First-principles data

PtRu2GaAl2 (Cmmm), (100) surface, 10.6 Å film
functional: r²SCAN+rVV10+SOC
remark: doubtful: it includes the strain energy of another functional's geometry
surface energy per unit area: 2.47 J/m^2

TiGeO4 (Cmmm), (010) surface, 6.5 Å film
functional: SevenNet-l3i5 (machine-learned potential)
surface energy per unit area: 0.59 J/m^2

Zr3WTiC5 (R3m, No. 160), Hf-on-Zr substitution (Hf_Zr) (site 3 of 3), 11.1% Hf doping
functional: DFT (r2SCAN)
remark: doubtful: the cells may differ in a second way, such as a distortion that only some of them made, so their differences needn't come from the stated change
density of states within about 0.4 eV of the Fermi energy: 0.202 states/eV per atom

TiO2 (P6222), neutral O vacancy, 27-atom cell, O-rich
functional: DFT (PBEsol)
formation energy: 6.10 eV

SiO2 (P1, No. 1), neutral O vacancy defect (Vac_O) (site 7 of 8), 24-site supercell, μ_Si at the Si-rich limit
functional: DFT (LDA)
remark: doubtful: it includes the strain energy of another functional's geometry
formation energy: 1.39 eV

CuGaSSe (I2_12_12_1, No. 24), Zn-on-Ga substitution (Zn_Ga), 1-in-8 replacement
functional: DFT (PBE)
energy of substitution: 0.23 eV

vacancy-ordered double perovskite Rb2WCl6 (Fm-3m)
functional: SCAN
remark: doubtful: the average over energy may be far from the value at the Fermi level itself, and can even change the other way
density of states within about 0.4 eV of the Fermi energy: 0.777 states/eV per atom

Sb2S3 (R-3m, No. 166), 2D slab, thickness 1 layer
functional: HSE06@PBE
calculated band gap: 1.18 eV
experimental value: bulk Sb2S3 (stibnite, Pnma): band gap = 1.72 eV

ordered InP0.75Sb0.25 (P-43m, No. 215)
functional: DFT (LDA)
empirically estimated Vickers hardness: 4.333 GPa
longitudinal acoustic velocity (polycrystalline average): 4.405 km s⁻¹
transverse sound velocity v_t of the polycrystalline aggregate: 2.352 km s⁻¹
θ_D from the mean sound velocity: 260.8 K

Li4NCl(11-20) (R-3m, No. 166), 7.2 Å thick film
functional: DFT (PBEsol)
mean NN distance: 2.005 Å
vertical distance between the film's topmost and bottommost nuclei: 5.707 Å
minimum atomic pair distance r_min: 1.867 Å

Rb5CuSe3 (P31m), Te substituting for Se, 1 in 9
functional: DFT (r2SCAN)
energy of substitution: 0.23 eV

NaTlGeF6(110) (F-43m, No. 216), 11.7 Å thick film
functional: PET-MAD-S 1.6 (machine-learned potential)
surface energy per unit area: 0.30 J/m^2

Sn2Si3C2Ge3 (Cm, No. 8)
functional: DFT (PBEsol)
unit-cell parameter a: 6.444 Å
lattice constant b: 3.720 Å
c: 15.94 Å

InAl2GaO6 (R3, No. 146), neutral Al vacancy defect (Vac_Al) (site 2 of 2), supercell size: 40 atoms
functional: r²SCAN+D4
net spin magnetization integrated over the cell: 3 μ_B
maximum site-projected spin moment: 0.503 μ_B

TaWN2 (Pmm2), Ru substituting for Ta (site 2 of 2), 1 in 6
functional: DFT (r2SCAN)
unit-cell parameter a: 2.870 Å
lattice constant b: 8.682 Å
c: 5.036 Å
average distance from the dopant site to its 6 nearest neighbors: 2.339 Å
relative change in volume per atom: -0.073 %

V3CN2 (P-3m1), (10-10) surface, 10.1 Å film
functional: DFT (PBE)
surface energy per unit area: 2.07 J/m^2

Si3C (Fmm2)
functional: GFN1-xTB (tight binding)
remark: doubtful: it relaxed to a cell whose proportions differ from the given one's by over 8%
atomic volume: 16.7 Å3/atom

TiV7Al4C4 (Pm, No. 6)
functional: DFT (r2SCAN)
E_f: -0.64 eV atom⁻¹

ZrNbCN (P3m1, No. 156)
functional: DFT (PBEsol)
density of states within about 0.2 eV of the Fermi energy: 0.199 states/eV per atom
shear modulus (VRH average): 162.2 GPa
E_VRH: 408.9 GPa
stiffness matrix element C11: 529.9 GPa
stiffness matrix element C12: 167.5 GPa
stiffness matrix element C13: 148.6 GPa

Ca3SiO (Imma)
functional: PW91
calculated highest occupied to lowest unoccupied eigenvalue gap: 0.000 eV

MnP-type WP(001), 12.5 Å thick film
functional: DFT (PBE)
mean NN distance: 2.462 Å
vertical distance between the film's topmost and bottommost nuclei: 11.59 Å
minimum atomic pair distance r_min: 2.429 Å

TiCrS4 (P2/m), sheet, 1 layer
functional: HSEsol
remark: doubtful: this k-mesh is coarse for a metal
work function φ: 6.64 eV

HfSn2Se6 (C2/m), sheet, 2 layers
functional: DFT (PBEsol)
E_vac − E_CBM: 5.69 eV

TaNbV2O10 (Pm, No. 6)
functional: DFT (PBEsol)
remark: doubtful: it relaxed to a cell whose proportions differ from the given one's by over 8%
atomic volume: 15.4 Å3/atom